DFT results

Compound; Case; Functional; Remark; ¹⁷O quadrupole coupling constant (C_Q) [MHz]
InGaZnO4 (amorphous, low density, 5.53 g/cm³); O atom (bonded to 2 In and 1 Ga at 1.84 to 2.10 Å), quenched sample no. 3, free of defects; r2SCAN with semicore states; "such values missed their lab check; a learned potential made the glass"; 6.01
amorphous In-Ga-Zn oxide (In:Ga:Zn = 4:2:3); "O atom (bonded to 2 In and 1 Ga; 3.80 Å from the defect) at an O vacancy (charge 0; the missing O was bonded to 3 In and 1 Zn; nearest metals In at 1.7 Å, In at 2.1 Å, Zn at 2.4 Å, In at 2.7 Å and Zn at 3.1 Å)"; HSE06 on r2SCAN geometries; "such values missed their lab check; a learned potential made the glass; it may ionize in a larger cell"; 5.37
In-Ga-Zn oxide (amorphous, 3:1:2 metal atomic ratio); "O atom (bonded to 2 In, 1 Ga and 1 Zn; 3.91 Å from the defect) at an O vacancy (charge +2; the missing O was bonded to 1 In and 3 Zn; nearest metals Zn at 2.2 Å, In at 2.3 Å, Zn at 2.5 Å, Zn at 2.5 Å and Zn at 3.4 Å)"; HSE06 on r2SCAN geometries; "such values missed their lab check; a learned potential made the glass"; 2.79
indium zinc oxide (amorphous, 1 In per 1 Zn); "O atom (bonded to 3 In and 1 Zn; 3.57 Å from the defect) at an O vacancy (charge +2; the missing O was bonded to 3 In and 2 Zn; nearest metals In at 2.0 Å, In at 2.4 Å, Zn at 2.5 Å, Zn at 2.7 Å and In at 2.7 Å)"; HSE06 on r2SCAN geometries; "such values missed their lab check; a learned potential made the glass"; -2.13
In-Ga-Zn oxide (amorphous, 1:3:2 metal atomic ratio); "O atom (bonded to 2 Ga and 1 Zn; 3.61 Å from the defect) at an O vacancy (charge +2; the missing O was bonded to 1 In, 1 Ga and 1 Zn; nearest metals Zn at 1.7 Å, Ga at 2.0 Å, In at 2.3 Å, Ga at 2.6 Å and Ga at 2.8 Å)"; HSE06 on r2SCAN geometries; "such values missed their lab check; a learned potential made the glass"; 4.38
In-Ga-Zn oxide (amorphous, 1:3:6 metal atomic ratio); "O atom (bonded to 2 Ga and 1 Zn; to 2 Ga and 2 Zn without the defect; 3.36 Å from the defect) at an O vacancy (charge +2; the missing O was bonded to 1 In and 3 Zn; nearest metals Zn at 2.2 Å, In at 2.4 Å, Zn at 2.8 Å, Ga at 3.0 Å and Zn at 3.0 Å)"; LAK on r2SCAN geometries; "such values missed their lab check; a learned potential made the glass"; 4.26